Simulation summary

Within r²SCAN+rVV10, V3Mo5 [P4/mmm] (at 8 GPa) (remark: doubtful: the average over energy may be far from the value at the Fermi level itself, and can even change the other way) is found to have a DOS near E_F (about ±0.2 eV) of 0.524 states/eV per atom.
Within HSE06, Cd4SeTe3 [Cmmm] is found to have a DOS near E_F (about ±0.2 eV) of 0.310 states/eV per atom.
Within HSE06, full-Heusler LiPd2Si is found to have a DOS near E_F (about ±0.2 eV) of 0.332 states/eV per atom and a mean magnitude of the group velocity on the Fermi surface of 9.592 10⁵ m/s.
ZrZnNi4 [F-43m] (at 2.5 GPa) was studied in HSE12s, where its DOS near E_F (about ±0.2 eV) equals 0.473 states/eV per atom.
orthorhombic Pt2CuIn [Cmmm, orthorhombic] was studied in HSE06, where its DOS near E_F (about ±0.2 eV) equals 0.223 states/eV per atom and its mean magnitude of the group velocity on the Fermi surface equals 10.62 10⁵ m/s.
tetragonal Sr2AgAu4Sb3 [P-4m2, tetragonal] was studied in MN15-L, where its DOS near E_F (about ±0.2 eV) equals 0.294 states/eV per atom.
Within HSE06, orthorhombic LaYRhNi [Amm2, orthorhombic] is found to have a DOS near E_F (about ±0.2 eV) of 0.558 states/eV per atom and a mean magnitude of the group velocity on the Fermi surface of 4.544 10⁵ m/s.
tetragonal VZrCN [I41md, tetragonal] was studied in HSE06, where its DOS near E_F (about ±0.2 eV) equals 0.431 states/eV per atom.
tetragonal ScSbSe [P4/nmm, tetragonal] (uniaxial [001] strain of +4.5%, laterally clamped) was studied in LDA, where its DOS near E_F (about ±0.2 eV) equals 0.397 states/eV per atom, its strain energy equals 15.77 meV atom⁻¹ and its σ (uniaxial, tension positive) equals 4.505 GPa.
orthorhombic Pt3Cu2Ge [Cmmm, orthorhombic] was studied in r2SCAN, where its DOS near E_F (about ±0.2 eV) equals 0.295 states/eV per atom, its polycrystalline shear modulus in the Voigt-Reuss-Hill approximation equals 61.68 GPa, its Hill Young's modulus E_H equals 168.5 GPa, its ν (Hill average) equals 0.366, its longitudinal sound speed in the polycrystalline material equals 4.319 km/s and its v_t (polycrystal) equals 1.987 km/s.
GaSbAs2 [R-3m] was studied in r2SCAN, where its DOS near E_F (about ±0.2 eV) equals 0.305 states/eV per atom, its mean magnitude of the group velocity on the Fermi surface equals 12.79 10⁵ m/s, its direction-averaged Drude plasma frequency equals 8.299 eV, its ab-plane unscreened plasma frequency equals 8.183 eV, its intraband plasma frequency ω_p (E ∥ c) equals 8.527 eV and its direction-averaged ρλ equals 10.08 10⁻¹⁶ Ω m².
hexagonal ordered Ti0.5Zr0.5B2 [P6/mmm, hexagonal] was studied in PBEsol, where its DOS near E_F (about ±0.2 eV) equals 0.134 states/eV per atom, its polycrystalline shear modulus in the Voigt-Reuss-Hill approximation equals 254.1 GPa, its Hill Young's modulus E_H equals 572.8 GPa, its C11 equals 623.1 GPa, its C12 equals 59.76 GPa and its C13 equals 121.6 GPa.
trigonal MnHgSeTe [P3m1, trigonal] was studied in r²SCAN+SOC (remark: not the ground state), where its DOS near E_F (about ±0.2 eV) equals 0.023 states/eV per atom, its largest local magnetic moment (spin contribution) equals 4.466 Bohr magnetons and its maximum on-site orbital magnetic moment (absolute value) equals 0.016 Bohr magnetons.
orthorhombic Ni3S [Cmcm, orthorhombic] was studied in HSE06, where its DOS near E_F (about ±0.2 eV) equals 0.304 states/eV per atom.
monoclinic Al2BiAsTe4 [P2/m, monoclinic] was studied in r2SCAN, where its DOS near E_F (about ±0.2 eV) equals 0.438 states/eV per atom.
trigonal Nb3VP4 [P3m1, trigonal] was studied in HISS, where its DOS near E_F (about ±0.2 eV) equals 0.452 states/eV per atom.
orthorhombic PtCu [Cmcm, orthorhombic] was studied in mBEEF, where its DOS near E_F (about ±0.2 eV) equals 0.793 states/eV per atom and its mean magnitude of the group velocity on the Fermi surface equals 3.552 10⁵ m/s.
hexagonal LuIr [P63/mmc, hexagonal] was studied in r2SCAN, where its DOS near E_F (about ±0.2 eV) equals 0.940 states/eV per atom and its mean magnitude of the group velocity on the Fermi surface equals 3.582 10⁵ m/s.
trigonal In4NPAs2 [P3m1, trigonal] (+3% biaxial strain parallel to (10-10)) was studied in PBEsol, where its DOS near E_F (about ±0.2 eV) equals 0.122 states/eV per atom, its strain energy equals 14.17 meV atom⁻¹ and its direction-averaged in-plane stress σ_ip (positive for tension) equals 3.133 GPa.
hexagonal NbCuAl [P63/mmc, hexagonal] was studied in PBEsol, where its DOS near E_F (about ±0.2 eV) equals 0.415 states/eV per atom, its polycrystalline shear modulus in the Voigt-Reuss-Hill approximation equals 96.20 GPa, its Hill Young's modulus E_H equals 241.0 GPa, its C11 equals 287.5 GPa, its C12 equals 103.0 GPa and its C13 equals 105.1 GPa.
InVSe2 [P-6m2] (+1.5% shear strain between [0001] and [1-100]) was studied in PBEsol, where its DOS near E_F (about ±0.2 eV) equals 0.510 states/eV per atom, its mean magnitude of the group velocity on the Fermi surface equals 3.575 10⁵ m/s, its strain energy equals 0.178 meV atom⁻¹ and its τ_shear equals 0.177 GPa.
Within r²SCAN+D3(BJ), La6LuScO2 [Fm-3m] is found to have a DOS near E_F (about ±0.2 eV) of 0.815 states/eV per atom.
Within LDA (VWN), tetragonal NbPd4 [I4/m, tetragonal] is found to have a DOS near E_F (about ±0.2 eV) of 0.796 states/eV per atom.
Within LDA, FeIr7 [Fm-3m] (at 5 GPa) (remark: not the ground state; doubtful) is found to have a DOS near E_F (about ±0.2 eV) of 1.124 states/eV per atom.